[r²SCAN] ordered CoSb0.75As0.25 (Pmm2, orthorhombic): density of states at the Fermi level with spin-orbit coupling = 0.49 per eV per atom
[r²SCAN] Ho6BiO12 (R-3, rhombohedral) (remark: 4f levels left out): density of states at the Fermi level with spin-orbit coupling = 0.42 per eV per atom
[r²SCAN] Hf2Ni2Ag (P4/mbm, tetragonal): density of states at the Fermi level with spin-orbit coupling = 0.59 per eV per atom
[r²SCAN] Au9InSn2 (P-1, triclinic): density of states at the Fermi level with spin-orbit coupling = 0.30 per eV per atom